According to r2SCAN, TiNbSn (P63/mmc) has a N(E_F) with SOC of 0.85 per eV per atom. At the r2SCAN level, Ag5Sb (C2/m) shows a N(E_F) with SOC of 0.31 per eV per atom. At the r²SCAN+rVV10 level, Au2Te3Se (P-1) shows a N(E_F) with SOC of 0.45 per eV per atom. At the r2SCAN level, Sr3PtGa3 (C2/m) shows a N(E_F) with SOC of 0.49 per eV per atom. According to r2SCAN, Cu6AuGa (P-6m2) has a N(E_F) with SOC of 0.25 per eV per atom. At the r2SCAN level, Zr2Pt (Pnma) shows a N(E_F) with SOC of 0.73 per eV per atom and a spin-orbit-corrected cohesive energy E_coh of 6.26 eV atom⁻¹. At the r2SCAN level, Dy3PbC (Pm-3m) shows a N(E_F) with SOC of 0.43 per eV per atom. According to r2SCAN, Rb2ScNp3O12 (R-3m) has a N(E_F) with SOC of 0.53 per eV per atom. According to r2SCAN, Sc2MgSb2 (P4/mbm) has a N(E_F) with SOC of 0.23 per eV per atom. According to r2SCAN, Ba3Ir4Ga4 (I-43m) has a N(E_F) with SOC of 0.60 per eV per atom. At the r2SCAN level, Ta4AlGe (I422) shows a N(E_F) with SOC of 0.58 per eV per atom. According to r2SCAN, Ca6Cu2Sn (Immm) has a N(E_F) with SOC of 0.50 per eV per atom. At the r2SCAN level, MgHfZn2 (P4/mmm) shows a N(E_F) with SOC of 0.34 per eV per atom and a spin-orbit-corrected cohesive energy E_coh of 2.86 eV atom⁻¹. At the r2SCAN level, Hf3NbZn2 (P4/mmm) shows a N(E_F) with SOC of 0.92 per eV per atom and a spin-orbit-corrected cohesive energy E_coh of 4.70 eV atom⁻¹. At the r2SCAN level, W2MoAl (Ama2) shows a N(E_F) with SOC of 0.42 per eV per atom. According to r²SCAN+rVV10, Ta2RhSe6 (C2/m) has a N(E_F) with SOC of 0.28 per eV per atom. At the r2SCAN level, Zr2CuSb (P2_1/m) shows a N(E_F) with SOC of 0.71 per eV per atom. At the r2SCAN level, Li2Pd5Sn (I4/mmm) shows a N(E_F) with SOC of 0.32 per eV per atom. According to r2SCAN, La2ZrPt3Si4 (P-4m2) has a N(E_F) with SOC of 0.38 per eV per atom and a spin-orbit-corrected cohesive energy E_coh of 5.85 eV atom⁻¹. According to r²SCAN+rVV10, PbSn4S8 (R-3m) has a N(E_F) with SOC of 0.29 per eV per atom. According to r2SCAN, AuCd3 (P6_3cm) has a N(E_F) with SOC of 0.20 per eV per atom. According to r2SCAN, Ir2MoSi (P4/mmm) has a N(E_F) with SOC of 0.25 per eV per atom. According to r2SCAN, Ca5PtAg2 (Pbam) has a N(E_F) with SOC of 0.54 per eV per atom. According to r2SCAN, Zr2CuAu (P4mm) has a N(E_F) with SOC of 0.54 per eV per atom. At the r2SCAN level, MnRhSn4 (I422) shows a N(E_F) with SOC of 0.32 per eV per atom. At the r2SCAN level, Ta4WGeB2 (I4/mcm) shows a N(E_F) with SOC of 0.18 per eV per atom. At the r2SCAN level, VCuSn2 (P4/nmm) shows a N(E_F) with SOC of 0.47 per eV per atom. At the r2SCAN level, MnPt2Cu5 (Pbam) shows a N(E_F) with SOC of 0.28 per eV per atom and a spin-orbit-corrected cohesive energy E_coh of 4.36 eV atom⁻¹. According to r2SCAN, V2Pd3Pt4 (C2/m) has a N(E_F) with SOC of 0.86 per eV per atom. At the r2SCAN level, CuScHfSe4 (Imma) shows a N(E_F) with SOC of 0.007 per eV per atom. At the r2SCAN level, CaCrOsP2 (I-4m2) shows a N(E_F) with SOC of 0.27 per eV per atom and a spin-orbit-corrected cohesive energy E_coh of 4.79 eV atom⁻¹. At the r2SCAN level, SrMg2Zn2Sn2 (R-3m) shows a N(E_F) with SOC of 0.18 per eV per atom.